compound & symmetry & system & functional & remark & defect formation energy [eV] & experimental value \\
\hline
Mg$_{5}$Au & R32, no. 155 & neutral Au on the Mg site (AuMg) (next to 3 Au and 9 Mg), Mg-rich limit, 24-atom supercell & DFT-r2SCAN & - & 0.10 & - \\
KCu$_{4}$Se$_{3}$ & P4/mmm, no. 123 & neutral K vacancy (VK), relative to the pure elements, supercell of 32 atoms & PET-OMAD-S (machine-learned potential) & - & 2.10 & - \\
SrPd$_{2}$As$_{2}$ & I4/mmm, no. 139 & neutral Sr vacancy (VSr), relative to the pure elements, supercell of 25 atoms & DFT-r2SCAN & doubtful: it includes the strain energy of another functional's geometry & 3.94 & - \\
demicheleite-(Cl) (BiSCl) & - & neutral interstitial Bi (Bi$_\text{i}$), relative to the pure elements, supercell of 24 atoms & PBE+D4 & doubtful: it includes the strain energy of another functional's geometry & 2.32 & - \\
Ga$_{3}$Al$_{2}$P$_{2}$As$_{3}$ & R3m, no. 160 & neutral Ga on the P site (GaP) (next to 4 Al), relative to the pure elements, supercell of 30 atoms & DFT-PBE & - & 3.12 & - \\
trigonal Te & P3$_{2}$21, no. 154 & neutral vacancy (VTe), relative to the pure elements, supercell of 27 atoms & revPBE+D3(BJ) & doubtful: it includes the strain energy of another functional's geometry & 1.46 & Te (P3121): vacancy formation energy 0.8 eV (single crystal, approximate, from quenched-in acceptor concentration attributed to vacancies, quenching) \\
ordered Sn$_{0.5}$Si$_{0.5}$O$_{2}$ & Cmmm, no. 65 & neutral O vacancy (VO) (next to 1 Si and 2 Sn), biaxial ε$_{∥}$ = +1% on (001) ≡ {001}_tet, 24 atoms/cell, μ$_{i}$ from the pure elements & MACE-MPA-0 (machine-learned potential) & - & 4.38 & - \\
Ca3Zr3Sn2C2 & P-4m2 & neutral Zr vacancy (site 1 of 2), 30-atom cell, from the pure elements & DFT-PBE & doubtful: it includes the strain energy of another functional's geometry & 1.37 & - \\